First-principles data

With r2SCAN+rVV10, we obtain for the reaction Si-O + HCl → Si-Cl + H-O of one molecule with one Si-O bond in densified vitreous SiO2 (in the final state of the reaction at Si in 4-fold O coordination, cleaving a typical 1.62 Å bond to O that linked 2 Si at an angle of 137°) (remark: the glass is a bond-switching model) an internuclear distance r between the attacked silicon and the leaving oxygen of 2.29 angstrom, a separation between the Si under attack and the incoming molecule's Cl of 2.06 angstrom, a distance between the attacking molecule's chlorine and the transferring hydrogen of 3.48 angstrom and a r(leaving O···transferred H) of 0.97 angstrom.